Simulation summary

rev-vdW-DF2 gives HfHCpCl2 adsorbed on Hf/N-terminated HfN(100) a net Bader charge of the adsorbate of -0.84 e, a ΔΦ_ads at an area of 1.03 nm² per adsorbate of 0.38 eV and a highest harmonic vibrational frequency of the adsorbate of 3151 cm⁻¹.
rev-vdW-DF2 predicts that adsorbed CH3CHCH on Al-terminated Ni2Al3(10-11) has a net Bader charge of the adsorbate of -2.06 e, a ΔΦ_ads at an area of 1.21 nm² per adsorbate of 0.06 eV and a highest harmonic vibrational frequency of the adsorbate of 2970 cm⁻¹.
r²SCAN+rVV10 predicts that C2H4 on α-cristobalite SiO2(101) with 4.9 F/nm² (non-dissociative adsorption, θ = 0.61 nm⁻²) has a net Bader charge of the adsorbate of 0.02 e and a vacuum level shift upon adsorption of -0.04 eV.
r²SCAN+rVV10 predicts that GaMe3 adsorbed on TiN(111), with a full layer of F in the places of the next N (non-dissociative adsorption, θ = 1.08 nm⁻²) (remark: an idealized termination) has a net Bader charge of the adsorbate of 0.03 e and a work function change upon adsorption of 0.15 eV.
rev-vdW-DF2 predicts that BOC(CF3)(CHC(CF3)(O)) adsorbed on Ir(100) has a net Bader charge of the adsorbate of -0.51 e, a ΔΦ_ads at an area of 1.86 nm² per adsorbate of 0.19 eV and a highest harmonic vibrational frequency of the adsorbate of 3046 cm⁻¹.
r²SCAN+rVV10 gives W(CO)6 on hydroxylated β-Ga2O3(010) (5.8 terminal and 5.8 bridging OH per nm²) (non-dissociative adsorption, θ = 0.73 nm⁻²) a net Bader charge of the adsorbate of -0.01 e and a vacuum level shift upon adsorption of 0.02 eV.
rev-vdW-DF2 gives SiH2I2 adsorbed on Ru/Si-terminated CsCl-type RuSi(110) precovered with 16.5 Ru per nm² (0.97 nm² cell) (remark: the program warned about an electronic state; an adsorbed state may be short-lived; it may split as it lands) a net Bader charge of the adsorbate of 0.21 e, an adsorption-induced work function change of -1.30 eV and a highest harmonic vibrational frequency of the adsorbate of 2180 cm⁻¹.
r²SCAN+rVV10 gives Mo(CO)6 on Si(100)-(2×1) with each dimer atom capped by a single F (non-dissociative adsorption, θ = 0.85 nm⁻²) a net Bader charge of the adsorbate of 0.01 e and a vacuum level shift upon adsorption of -0.36 eV.
rev-vdW-DF2 gives CHCCHCHO adsorbed on Rh(100) a net Bader charge of the adsorbate of -0.75 e, a ΔΦ_ads at an area of 1.16 nm² per adsorbate of -0.50 eV and a highest harmonic vibrational frequency of the adsorbate of 3050 cm⁻¹.
rev-vdW-DF2 gives CH2CH2OH adsorbed on the Ru(0001) surface precovered with 4.9 × 10^14 C2H5/cm² (slab area 1.02 × 10⁻¹⁴ cm² per cell) (remark: the layer has a lower arrangement that the search missed; the search may have missed a lower arrangement of the layer) a net Bader charge of the adsorbate of -0.30 e, an adsorption-induced work function change of -0.20 eV and a highest harmonic vibrational frequency of the adsorbate of 3556 cm⁻¹.
rev-vdW-DF2 gives (CH3)2NNH2 adsorbed on Mo(110) precovered with 1.1 PhMe per nm² (1.75 nm² cell) a net Bader charge of the adsorbate of -0.02 e, an adsorption-induced work function change of -0.67 eV and a highest harmonic vibrational frequency of the adsorbate of 3281 cm⁻¹.
rev-vdW-DF2 gives ScCp2Cl adsorbed on Al/Sc-terminated Al3Sc(111) precovered with 6.9 Cl per nm² (slab area 2.03 × 10⁻¹⁴ cm² per cell) (remark: an adsorbed state may be short-lived) a net Bader charge of the adsorbate of 0.04 e, an adsorption-induced work function change of -0.80 eV and a highest harmonic vibrational frequency of the adsorbate of 3155 cm⁻¹.
r²SCAN+rVV10 predicts that GaMe3 adsorbed on GaN(10-10), with one NH2 on each top Ga and one H on each top N (non-dissociative adsorption, θ = 1.01 nm⁻²) has a net Bader charge of the adsorbate of -0.11 e and a vacuum level shift upon adsorption of 0.87 eV.
rev-vdW-DF2 predicts that H adatom on Al-terminated RuAl(100) at an H precoverage of 14.9 nm⁻² (slab area 1.07 × 10⁻¹⁴ cm² per cell) has a net Bader charge of the adsorbate of -0.43 e, an adsorption-induced work function change of -0.07 eV and a highest harmonic vibrational frequency of the adsorbate of 1688 cm⁻¹.
rev-vdW-DF2 predicts that SiH2 adsorbed on Ni-terminated δ-Ni2Si(100) (axes b < a < c) precovered with 13.4 Si per nm² (1.05 nm² cell) has a net Bader charge of the adsorbate of 0.08 e, an adsorption-induced work function change of -0.14 eV and a highest harmonic vibrational frequency of the adsorbate of 2108 cm⁻¹.
r²SCAN+rVV10 gives AlMe2(OiPr) adsorbed on amorphous Al2O3 with 7.2 F per nm² (non-dissociative adsorption, θ = 0.90 nm⁻²) (remark: one small patch, and a learned potential made the glass; the surface is metastable, as it has a lower form; a bond of the surface opens) a net Bader charge of the adsorbate of 0.07 e and a vacuum level shift upon adsorption of -0.53 eV.
rev-vdW-DF2 gives SiH2I on Si-terminated CoSi2(111) pre-covered with 4.0 Cp nm⁻² (slab area 1.49 × 10⁻¹⁴ cm² per cell) (remark: the layer has a lower arrangement that the search missed) a net Bader charge of the adsorbate of -0.12 e, an adsorption-induced work function change of 0.40 eV and a highest harmonic vibrational frequency of the adsorbate of 2131 cm⁻¹.
r²SCAN+rVV10 predicts that CF2 adsorbed on InP(100)-(2×2), ending in P dimers with one H each (non-dissociative adsorption, θ = 0.72 nm⁻²) (remark: at best metastable, as a reacted form is lower in r2SCAN+rVV10; a bond of the surface opens) has a net Bader charge of the adsorbate of -0.96 e and a vacuum level shift upon adsorption of 0.25 eV.
rev-vdW-DF2 gives SiH2Cl2 adsorbed on the Si-terminated (10-12) face of NbSi2 after preadsorption of 3.9 N(CH3)2 species per nm² (slab area 1.53 × 10⁻¹⁴ cm² per cell) (remark: an adsorbed state may be short-lived; it may split as it lands) a net Bader charge of the adsorbate of -0.01 e, an adsorption-induced work function change of 0.27 eV and a highest harmonic vibrational frequency of the adsorbate of 2213 cm⁻¹.
r²SCAN+rVV10 predicts that Hf(NMe2)4 adsorbed on AlN(10-10), with one NH2 on each top Al and one H on each top N (non-dissociative adsorption, θ = 1.08 nm⁻²) has a net Bader charge of the adsorbate of -0.02 e and a vacuum level shift upon adsorption of 0.69 eV.
r²SCAN+rVV10 predicts that pyridine adsorbed on Pt(111), with a quarter layer of O in fcc hollows (2×2) (non-dissociative adsorption, θ = 0.94 nm⁻²) (remark: at best metastable, as a reacted form is lower in r2SCAN+rVV10) has a net Bader charge of the adsorbate of 0.23 e and a work function change upon adsorption of -1.64 eV.
rev-vdW-DF2 gives Cu(hfac)2 adsorbed on Al-terminated θ-CuAl2(001) precovered with 10.9 H per nm² (1.83 nm² cell, hfac: hexafluoroacetylacetonate) (remark: the surface itself rearranges; the layer rearranges into a higher form than its reference, and a lower one may exist; it may split as it lands) a net Bader charge of the adsorbate of -4.76 e, an adsorption-induced work function change of 0.09 eV and a highest harmonic vibrational frequency of the adsorbate of 3101 cm⁻¹.
r²SCAN+rVV10 predicts that HCOOH adsorbed on fluorinated anatase TiO2(101), with 5.2 terminal F and 5.2 bridging F per nm² (non-dissociative adsorption, θ = 0.86 nm⁻²) has a net Bader charge of the adsorbate of 0.11 e and a vacuum level shift upon adsorption of -0.72 eV.
r²SCAN+rVV10 predicts that CoCp(CO)2 adsorbed on bare β-Si3N4(0001) (non-dissociative adsorption, θ = 0.67 nm⁻²) (remark: the surface is metastable, as it has a lower form) has a net Bader charge of the adsorbate of -0.31 e and a vacuum level shift upon adsorption of -0.62 eV.